DFT results

hydrogen diffusing along a symmetric Σ3 (112)[1-10] tilt grain boundary in BCC tungsten
functional: DFT-PBEsol
remark: the same calculation in r2SCAN missed its lab check
segregation energy referenced to the solute's lowest-energy site in bulk W (negative values favor segregation): -0.67 eV